crystal  case  method  remark  result
a Ga dangling bond (backed by two As and one O) near the interface of Al2O3 on cation-terminated In0.5Ga0.5As(001)  0.5 Å into the In0.5Ga0.5As from interface 2, the lower cation-terminated (001) face of In0.5Ga0.5As against Al2O3, total charge 0, reaction: Ga-H → H in one of that atom's back bonds  HISS + transition-state theory with a kT/h prefactor  one path at one site in one model; the bonds that change differ from those named; not checked against measurements  log10 of the zero-point-corrected forward rate per second (at 125 °C) -8.8; log10 of the zero-point-corrected forward rate per second (at 400 °C) 0.3; log10 of the zero-point-corrected reverse rate per second (at 125 °C) 2.1; log10 of the zero-point-corrected reverse rate per second (at 400 °C) 6.7
a Si dangling bond (backed by three O) near the interface of SiO2 on the polar faces of 4H-SiC  4.6 Å into the amorphous SiO2 from interface 1, the Si face, (0001), of 4H-SiC against SiO2, total charge 0, reaction: Si• + H2O → Si-OH + H  LC-ωPBE + transition-state theory with a kT/h prefactor  one path at one site in one model; a higher saddle may be missing; not checked against measurements  log10 of the zero-point-corrected forward rate per second (at 125 °C) -0.8; log10 of the zero-point-corrected forward rate per second (at 400 °C) 5.0; log10 of the zero-point-corrected reverse rate per second (at 125 °C) -11.3; log10 of the zero-point-corrected reverse rate per second (at 400 °C) -1.2
threefold-coordinated Ga atom with one dangling bond and three N neighbours, near the interface between Si3N4 and the polar faces of GaN  0.6 Å into the GaN from interface 1, the Ga face, (0001), of GaN against Si3N4, total charge 0, reaction: among the atoms of Ga-H + HF, a step that breaks Ga-H, Ga-F, Si-F and N-H and forms Ga-F and H-H  HISS + transition-state theory with a kT/h prefactor  one path at one site in one model; a more direct path may be much lower; not checked against measurements  log10 of the zero-point-corrected forward rate per second (at 125 °C) -6.3; log10 of the zero-point-corrected forward rate per second (at 400 °C) 1.8; log10 of the zero-point-corrected reverse rate per second (at 125 °C) 0.2; log10 of the zero-point-corrected reverse rate per second (at 400 °C) 5.6
threefold-coordinated Ga atom with one dangling bond and three N neighbours, near the interface between SiO2 and the polar faces of GaN  0.7 Å into the GaN from interface 1, the Ga face, (0001), of GaN against SiO2, total charge 0, reaction: Ga• + NH3 → Ga-NH2 + H  r²SCAN + transition-state theory with a kT/h prefactor  one path at one site in one model; the released atom ends up bonded, not free; not checked against measurements  log10 of the zero-point-corrected forward rate per second (at 125 °C) -1.1; log10 of the zero-point-corrected forward rate per second (at 400 °C) 4.9
O3≡Si• dangling bond near the SiO2/Si(001) interface  3.1 Å into the amorphous SiO2 from interface 1, total charge 0, reaction: Si• + H2 → Si-H + H  r²SCAN + transition-state theory with a kT/h prefactor  one path at one site in one model; an end point may not be fully relaxed; the same calculation in HSE06 missed its lab check  log10 of the zero-point-corrected forward rate per second (at 125 °C) 8.5; log10 of the zero-point-corrected forward rate per second (at 400 °C) 10.5
a regular Al-O bond near the interface of amorphous HfO2 on amorphous Al2O3  0.3 Å into the amorphous Al2O3 from interface 2, total charge 0, reaction: among the atoms of Al-O + H2, a step that breaks H-H and forms Hf-H, Hf-H and O-H  HSE06 + transition-state theory with a kT/h prefactor  one path at one site in one model; a more direct path may be much lower; not checked against measurements  log10 of the zero-point-corrected forward rate per second (at 125 °C) -3.9; log10 of the zero-point-corrected forward rate per second (at 400 °C) 3.2; log10 of the zero-point-corrected reverse rate per second (at 125 °C) 7.7; log10 of the zero-point-corrected reverse rate per second (at 400 °C) 10.1
pristine In–O bond near the a-SiO2/a-InGaZnO4 interface (structural model 2)  0.2 Å into the amorphous SiO2 from interface 2, total charge 0, reaction: In-O + H2 → In-H + H-O  HSE06 + transition-state theory with a kT/h prefactor  one path at one site in one model; may include a change elsewhere in the stack; not checked against measurements  log10 of the zero-point-corrected forward rate per second (at 125 °C) -3.4; log10 of the zero-point-corrected forward rate per second (at 400 °C) 3.5; log10 of the zero-point-corrected reverse rate per second (at 125 °C) 10.3; log10 of the zero-point-corrected reverse rate per second (at 400 °C) 11.6
O-vacancy defect near the interface of an amorphous HfO2 film on amorphous InGa3Zn2O8  2.5 Å into the amorphous InGa3Zn2O8 from interface 1, total charge 0, reaction: the O vacancy + H2 → 2 H on its cations  RPBE + transition-state theory with a kT/h prefactor  one path at one site in one model; not checked against measurements  log10 of the zero-point-corrected forward rate per second (at 125 °C) -5.9; log10 of the zero-point-corrected forward rate per second (at 400 °C) 2.0; log10 of the zero-point-corrected reverse rate per second (at 125 °C) -1.7; log10 of the zero-point-corrected reverse rate per second (at 400 °C) 4.5
trivalent Si center back-bonded to two Si atoms and one O atom near the interface of Si(001)/SiO2/HfO2  0.6 Å into the Si from interface 1, the upper (001) face of Si against SiO2, total charge 0, reaction: Si• + HCl → Si-Cl + H  HSE06 + transition-state theory with a kT/h prefactor  one path at one site in one model; the released atom ends up bonded, not free; not checked against measurements  log10 of the zero-point-corrected forward rate per second (at 125 °C) 8.3; log10 of the zero-point-corrected forward rate per second (at 400 °C) 10.4
V_N near the Al2O3/Al0.25Ga0.75N(0001) interface  6.1 Å into the Al0.25Ga0.75N from interface 2, the N face, (000-1), of Al0.25Ga0.75N against Al2O3, total charge +2, reaction: H in the N vacancy → the vacancy + H on a nearby anion  r²SCAN + transition-state theory with a kT/h prefactor  one path at one site in one model; not checked against measurements  log10 of the zero-point-corrected forward rate per second (at 125 °C) -15.5; log10 of the zero-point-corrected forward rate per second (at 400 °C) -3.7
regular zinc-oxygen bond near the interface of amorphous HfO2 on amorphous InGaZn4O7  0.2 Å into the amorphous HfO2 from interface 1, total charge 0, reaction: among the atoms of Zn-O + HF, a step that breaks Zn-O, Zn-O, Hf-O, Hf-F, Hf-O, Hf-O, Hf-F, Hf-O and O-H and forms Ga-O, Hf-O, Hf-O, Hf-O, Hf-F, Hf-F and O-H  r²SCAN + transition-state theory with a kT/h prefactor  one path at one site in one model; a more direct path may be much lower; not checked against measurements  log10 of the zero-point-corrected forward rate per second (at 125 °C) -7.4; log10 of the zero-point-corrected forward rate per second (at 400 °C) 1.1; log10 of the zero-point-corrected reverse rate per second (at 125 °C) -2.7; log10 of the zero-point-corrected reverse rate per second (at 400 °C) 3.9
regular aluminum-oxygen bond near the interface of amorphous Al2O3 on amorphous InGaZnO4  0.3 Å into the amorphous InGaZnO4 from interface 1, total charge 0, reaction: among the atoms of Al-O + HF, a step that breaks In-O, In-O, In-O, In-O, In-O, O-Al and O-H and forms In-F, In-O, In-O, In-O, In-O, O-Al and O-H  HSE06 + transition-state theory with a kT/h prefactor  one path at one site in one model; a more direct path may be much lower; may include a change elsewhere in the stack; not checked against measurements  log10 of the zero-point-corrected forward rate per second (at 125 °C) -9.0; log10 of the zero-point-corrected forward rate per second (at 400 °C) 0.2; log10 of the zero-point-corrected reverse rate per second (at 125 °C) -7.4; log10 of the zero-point-corrected reverse rate per second (at 400 °C) 1.2
three-coordinated Si defect (2 × N, 1 × O neighbors) near the interface of Si(001) with Si2N2O  3.4 Å into the amorphous Si2N2O from interface 2, total charge 0, reaction: Si-H + HF → Si-F + H2  r²SCAN+rVV10 + transition-state theory with a kT/h prefactor  one path at one site in one model; the reactants have a lower arrangement; not checked against measurements  log10 of the zero-point-corrected forward rate per second (at 125 °C) -3.1; log10 of the zero-point-corrected forward rate per second (at 400 °C) 3.7
N dangling bond (back-bonded to two Si) near the SiO2/Si3N4 interface  4.9 Å into the amorphous Si3N4 from interface 1, total charge 0, reaction: N-H → bare N + H on a nearby anion  r²SCAN + transition-state theory with a kT/h prefactor  one path at one site in one model; not checked against measurements  log10 of the zero-point-corrected forward rate per second (at 125 °C) -11.8; log10 of the zero-point-corrected forward rate per second (at 400 °C) -1.5; log10 of the zero-point-corrected reverse rate per second (at 125 °C) 10.0; log10 of the zero-point-corrected reverse rate per second (at 400 °C) 11.4
O vacancy near the interface of amorphous HfO2 on single-layer MoS2  3.1 Å into the amorphous HfO2 from interface 1, total charge +1, reaction: H in the O vacancy → the vacancy + H on a nearby anion  HSE06+D3(BJ) + transition-state theory with a kT/h prefactor  one path at one site in one model; not checked against measurements  log10 of the zero-point-corrected forward rate per second (at 125 °C) -17.3; log10 of the zero-point-corrected forward rate per second (at 400 °C) -4.7
O-vacancy defect near the interface of an amorphous HfO2 film on amorphous In3GaZn2O8  2.8 Å into the amorphous In3GaZn2O8 from interface 2, total charge 0, reaction: the O vacancy + H2 → 2 H on its cations  r²SCAN+rVV10 + transition-state theory with a kT/h prefactor  one path at one site in one model; not checked against measurements  log10 of the zero-point-corrected forward rate per second (at 125 °C) 6.3; log10 of the zero-point-corrected forward rate per second (at 400 °C) 9.2; log10 of the zero-point-corrected reverse rate per second (at 125 °C) -1.1; log10 of the zero-point-corrected reverse rate per second (at 400 °C) 4.9